Simulation summary

Q: What does r²SCAN give for the (001) surface of Na2CO3 (C2/m) (ending in half a plane of Na over O, from the bulk band edges)?
A: The electron affinity (EA) is -0.8 eV.

Q: What does HSE06 give for a (100)-oriented half-Heusler TiPtSn surface (terminated by a half-occupied layer of Pt, with TiSn beneath, from the bulk band edges)?
A: The electron affinity (EA) is 3.5 eV.

Q: What does HSE06 give for a (001)-oriented KZn(HPO4)(H2PO4)·H2O surface (P-1) (H-terminated, with H2O2 beneath, from the bulk band edges)?
A: The electron affinity (EA) is 1.6 eV.

Task: estimate the r²SCAN result for a (010)-oriented gallium orthoniobate surface (C2/m) (GaNbO4-terminated, with GaNbO4 beneath, from the bulk band edges).
Answer: electron affinity (EA) 3.4 eV

Q: What does HSE06 give for a (001)-oriented InCrO4F surface (C2/m) (F-terminated, with InO2 beneath, from the bulk band edges)?
A: The electron affinity (EA) is 6.6 eV.

Task: estimate the r²SCAN result for a (001)-oriented Eu2PdH4 surface (Pnma) (EuPdH-terminated, with H beneath, from the bulk band edges).
Answer: electron affinity (EA) 2.0 eV

Q: What does r²SCAN give for a (101)-oriented iron trialuminide surface (P42/mnm) (terminated by a half-occupied layer of Al, with Al and Al beneath, from the bulk band edges)?
A: The electron affinity (EA) is 3.9 eV.

Task: estimate the r²SCAN+rVV10 result for a (101)-oriented C2H2F3KO4S surface (P21/c) (terminated by F (out of KHSF), with C (out of COF), a half-occupied layer of F, OF (out of COF), H, C, 2 O, O, KHSF, KHS (out of KHSF) and O beneath, from the bulk band edges).
Answer: electron affinity (EA) 1.0 eV

Q: What does r²SCAN+rVV10 give for a (101)-oriented ordered Mg0.5Cd0.5GeAs2 surface (I-4) (terminated by a half-occupied layer of As, with Cd beneath, from the bulk band edges)?
A: The electron affinity (EA) is 4.0 eV.

Q: What does HSE06 give for a (010)-oriented sodium lithium carbonate surface (P1) (Li-terminated, with Li and O beneath, from the bulk band edges)?
A: The electron affinity (EA) is -0.3 eV.

Q: What does HSE06 give for a (001)-oriented aluminum orthovanadate surface (C2/m) (terminated by 2 O, with Al beneath, from the bulk band edges)?
A: The electron affinity (EA) is 4.4 eV.

Q: What does r²SCAN+U give for a (010)-oriented Ni(BF4)F surface (C2/c) (terminated by 2 F, with B beneath, from the bulk band edges)?
A: The electron affinity (EA) is 4.4 eV.

Measurements on SiO2 (amorphous) find an electron affinity of 0.9 eV (300 K, approximate).
Task: estimate the HSE06 result for the (11-20) surface plane of high quartz (silicon(IV) oxide) (terminated by a half-occupied layer of Si, with 2 O beneath, from the bulk band edges).
Answer: electron affinity (EA) 1.6 eV

Q: What does HSE06 give for a (001)-oriented BaAs2 surface (Pc) (As-terminated, with As and BaAs beneath, from the bulk band edges)?
A: The electron affinity (EA) is 3.1 eV.

Q: What does HSE06 give for a (11-20)-oriented Sc7BCl12 surface (R3) (Cl-terminated, with Cl, Cl and Sc beneath, from the bulk band edges)?
A: The electron affinity (EA) is 3.4 eV.

Q: What does HSE06 give for the (10-10) surface of Ba3LaRu2O9 (P63/mmc) (ending in half a plane of Ba2La2 over O, from the bulk band edges)?
A: The electron affinity (EA) is 1.2 eV.